compound; case; method; remark; result
O_i in a-InGaZnO4; site with a peroxide configuration at q = 0, O–Ga = 1.91 Å and O–In = 2.63 Å on one O, O–In = 2.17 and 2.24 Å on the other, EF at the CBM, referenced to ½O2; DD-PBE0; "a learned potential made the glass; not checked against measurements, and a related check on crystals missed; one site in one model"; E_form, charge state 0 0.75 eV
Mo(HN(CH3)2)(N(CH3)2)3N adsorbed on Mo/N-terminated β-Mo2N(001); -; rev-vdW-DF2; "this method missed its lab check; some starts fell apart, so it may be short-lived"; formation energy referenced to solid Mo and gas-phase CH4, NH3 and H2 4.52 eV
BCl adsorbed on the Mo(110) surface; -; r2SCAN+rVV10//rev-vdW-DF2; the same calculation in rev-vdW-DF2 missed its lab check; formation energy E_f with respect to gaseous BH3, HCl and H2 -2.51 eV
O2 interstitial in amorphous In-Zn oxide with a cation ratio of In:Zn = 1:3; located by a void, where at net charge 0 it sits as triplet molecular O2, one O free of metal bonds and the other forming a 2.47 Å Zn–O bond, electron chemical potential at the CBM, gaseous O2 as reference state; HISS; "a learned potential made the glass; not checked against measurements, and a related check on crystals missed; without dispersion; one site in one model; includes a lasting rearrangement of the glass"; E_form, charge state -2 -0.46 eV
CCHCHCHCCH2CH2CHO adsorbed on the Rh(111) surface; -; optB88-vdW//rev-vdW-DF2; "the same calculation in rev-vdW-DF2 missed its lab check; some starts fell apart, so it may be short-lived"; formation energy E_f with respect to gaseous CH4, H2O and H2 7.14 eV
O interstitial in amorphous In-Ga-O (In:Ga = 1:2); site with a peroxide configuration at q = 0, O–Ga = 1.83 Å and O–In = 2.26 Å on one O, O–In = 2.14 and 2.45 Å on the other, EF at the CBM, referenced to ½O2; DFT-HSE06; "a learned potential made the glass; not checked against measurements, and a related check on crystals missed; a single hole may be bound too weakly; one site in one model; includes a lasting rearrangement of the glass"; E_form, charge state -1 0.14 eV
CCN adsorbate on PtSi(011) with Si termination, indexed with axes b < a < c; -; rev-vdW-DF2; this method missed its lab check; formation energy E_f with respect to gaseous CH4, NH3 and H2 4.69 eV
CH3C(N)NCH2O adsorbed on Cu(111); -; optB88-vdW//rev-vdW-DF2; the same calculation in rev-vdW-DF2 missed its lab check; ΔE_form (ref. CH4(g), NH3(g), H2O(g), H2(g)) 4.49 eV
SiF adsorbed on Ni/Si-terminated NiSi(111); -; r2SCAN+rVV10//rev-vdW-DF2; the same calculation in rev-vdW-DF2 missed its lab check; formation energy E_f with respect to gaseous HF, SiH4 and H2 -2.28 eV
PO adsorbed on Al-terminated Al3Ta(110); -; rev-vdW-DF2; this method missed its lab check; formation energy E_f with respect to gaseous H2O, PH3 and H2 -1.01 eV
Cl_O in amorphous In-Ga-Zn-O (In:Ga:Zn = 1:3:2); O site, d(O–Ga) = 1.84, 1.85 Å and d(O–Zn) = 1.99 Å in the pristine structure, EF = E_CBM, chemical potentials from ½Cl2 and ½O2; DFT-r2SCAN; "a learned potential made the glass; not checked against measurements; one site in one model"; E_form, charge state +1 1.91 eV
c-[C(CH2CH3)(SiCl)CHCHCHCH] adsorbed on CoSi2(111) with Si termination; -; r2SCAN+rVV10//rev-vdW-DF2; the same calculation in rev-vdW-DF2 missed its lab check; ΔE_form (ref. CH4(g), SiH4(g), HCl(g), H2(g)) 5.67 eV